Crystal & Symmetry & Method & Remark & Result \\
\hline
Nb2ZrTi2N5 & Cm & PET-OMat-S (machine-learned potential) & without LO-TO splitting & top zone-centre optical mode 608 cm^-1 \\
RuSc$_2$LaO$_6$ & R3, #146 & MACE-MPA-0+D3(BJ) (machine-learned potential) & - & modulus of rigidity (Hill average) 42.45 GPa; modulus of elasticity (Hill average) 115.0 GPa; elastic stiffness constant C$_{11}$ 201.3 GPa; elastic stiffness constant C$_{12}$ 119.6 GPa; elastic stiffness constant C$_{13}$ 99.62 GPa; elastic stiffness constant C$_{33}$ 158.4 GPa \\